| crystal | symmetry | system | theory | remark | result |
|---|---|---|---|---|---|
| aqueous cleavage of the Si-O bond of Si(OSi(OH)3)2(OH)-OSi(OH)3 (a cluster model of SiO2) by acid hydrolysis with H3O⁺ | - | microsolvated by 3 extra waters, 1 mol/L etchant, associative route | B3LYP-D4/C-PCM | this method missed its lab check; probably too high, as the hydronium must stay beside the bond | Gibbs free energy rise ΔG (25 °C, between the two barrier-defining points of ωB97M-V) 89.5 kJ/mol |
| amorphous phase of In-Ga-Zn-O with 3:2:1 cation stoichiometry | - | Ga atom (neighbours O at 1.80, 1.89 and 1.90 Å; nearest metal Zn at 2.66 Å; 1.83 Å from the defect) with the most spin in its sphere at an O vacancy holding one H (charge 0; as H on metal; the missing O was bonded to 1 Ga and 3 Zn; nearest metals Zn at 1.7 Å, Ga at 1.8 Å, Zn at 2.0 Å, In at 3.2 Å and Ga at 3.5 Å) | LAK on r2SCAN geometries | not checked against measurements; a learned potential made the glass; the isotropic part lacks core polarization; this form is never the stable one in HSE06 | a_iso for ⁶⁹Ga 1687 MHz; smallest-magnitude principal component of the ⁶⁹Ga HFC tensor 1607 MHz; gallium-69 principal hyperfine parameter A of intermediate magnitude 1611 MHz; ⁶⁹Ga hyperfine coupling A_zz (largest-magnitude principal value) 1843 MHz |
| Pca2₁ HfO₂ with 3.12% Sc on cation sites and 1.56% H on anion sites | - | zero stress, one Hf₃₁ScO₆₃H special quasirandom structure (SQS) | LDA | not checked against measurements | average high-frequency dielectric constant ε_∞ 5.17 |
| hexagonal La₁₀Si₈O₃ | P6/mmm | cell and coordinates from the r²SCAN meta-GGA | r2SCAN + Boltzmann transport with a constant mean free path | not checked against measurements | orbital MR (B ⊥ I, Bλ = 100 T nm, three-axis average) 6.1 %; orbital MR (B ⊥ I, Bλ = 1000 T nm, three-axis average) 110 %; longitudinal orbital magnetoresistance Δρ/ρ at Bℓ = 100 T nm, averaged over three axes 3.5 %; longitudinal orbital magnetoresistance Δρ/ρ at Bℓ = 1000 T nm, averaged over three axes 37 % |
| the gas-phase dissociative ionization e⁻ + NbO(OMe) → NbO⁺ + OCH3 + 2 e⁻ | - | - | CCSD(T)//ωB97X-D3(BJ) | not checked against measurements; some of this molecule's thresholds have a large triples correction | thermochemical threshold at 0 K 11.42 eV |
| gas-phase dissociative electron attachment e⁻ + IrCp(PF3) → IrCp⁻ + PF3 | - | - | r2SCAN-D4//ωB97X-D3(BJ) | not checked against measurements; a ground state's spin is unsure | thermochemical threshold at 0 K 1.87 eV |
| hydroxyl-terminated wurtzite ZnO(0001) with bridging OH at a surface density of 5.6 nm⁻² | - | surface Zn atom (bonded to 4 O; 1.3 Å below the adsorbate-free surface's top heavy atom; one of 2 alike) beside the adsorbed product of the step O-ZnEt* + O3 → O-Zn(OOOEt)* (earlier: ZnEt2 binds at O-H and loses Et as C2H6), coverage = 0.92/nm2 | PBEsol ΔSCF on r2SCAN+rVV10 geometries | its lab check passed, but had no case like this; the slab has an unscreened polarization field; the slab's own field lowers the top's lines by roughly 0.2 eV against the substrate's; the product may have lower forms | Zn 2p3/2 BE shift from the substrate signal 0.28 eV |
| V_O near the a-SiO₂/a-InGaZnO₄ interface, model 2 | - | z = 0.4 Å into a-SiO₂ (z = 0 at interface 1), bonding neighbors: 2 In, 1 Si | HSE06 | one site in one model; this method missed its lab check | A_iso(29Si) of the atom with the highest spin population, q = +1 -425.8 MHz |
| wurtzite AlN | P63mc | Se on N's site, charge +1, no free-carrier scattering, 1e20 defects/cm³, averaged over directions | PBEsol (partly with r2SCAN force constants) + T-matrix and Boltzmann transport | the same calculation in r2SCAN missed its lab check on dopants that give free carriers; the defect's scattering is probably a little low | reduction in lattice thermal conductivity at 300 K 62 %; Δ(1/κ) at 300 K 5.3 m K/kW |
| the reaction MoF6* + B* → MoF5* + BF* on Mo(321) | - | - | harmonic transition-state theory on RPBE//rev-vdW-DF2 | only an estimate, as no saddle converged; a reactant or product has no intact minimum | log10 of the backward rate constant in site⁻¹ s⁻¹ at 300 °C and unit coverages -14.7 |
| gaseous triplet RuH(NH2)Cl4 | - | - | ωB97X-D3(BJ) | spin-contaminated; a species has a lower, rearranged form; a species is a high-lying triplet, not what would really form | molecular dipole moment 2.68 D |
| ZnInGaO4 | R3m | Hf on Zn's site, ordered model, charge +2, no free-carrier scattering, 1e20 defects/cm³, averaged over directions | HSE06 (partly with r2SCAN force constants) + T-matrix and Boltzmann transport | the same calculation in r2SCAN missed its lab check on dopants that give free carriers; the real, disordered material conducts heat much less well | LTC at 300 K with the defect modelled solely by its mass difference ΔM 19.8 W/(m·K) |
| amorphous In-Ga-Zn oxide (In:Ga:Zn = 2:2:1) | - | O atom (bonded to 2 Ga and 1 Zn at 1.80 to 1.96 Å), defect-free, quenched sample 8 | r2SCAN | such values missed their lab check; a learned potential made the glass | ¹⁷O C_Q 5.58 MHz; quadrupolar asymmetry 0.55 |
| atomic P adsorbed on Mo/N-terminated β-Mo2N(001) | - | - | rev-vdW-DF2 | - | net QTAIM charge on the adsorbate -0.74 e; work-function difference between the surface with and without the adsorbate, one adsorbate per 1.08 nm² 0.28 eV; highest-frequency harmonic mode of the adsorbate 270 cm⁻¹ |
| gas-phase reaction AlH2(NHtBu) → AlH + tBuNH2 | - | - | PBE0-D3(BJ) | not checked against measurements | ΔH_rxn at 298 K 212.4 kJ/mol; ΔS_rxn at 298 K and 1 bar 142 J/(mol K) |
| a rearranged form of amorphous Si3N4 with NH2 and NH, after adsorbing 1.7 HF per nm² | - | 1.16 nm² cell | r2SCAN+rVV10 | a rebuilt layer, which a real surface needn't reach; from a provisional projection; one patch of a glass that a learned potential made | mean ICOHP of the intact Si–N back bonds before modification, for surface Si bonded to 1 F of the added atoms -8.30 eV; mean ICOHP of remaining silicon–nitrogen back bonds after the modification at surface Si attached to 1 added F -8.51 eV |